According to r2SCAN+rVV10, monoclinic Eu(NO3)3 in P21/c, No. 14 has a layer net moment of 6 μB per formula unit, a layer thickness between outermost nuclei of 9.52 Å, a layer strain when freed of 0.0 %, a layer spacing in the crystal of 10.91 Å and a shortest contact between layers of 2.92 Å.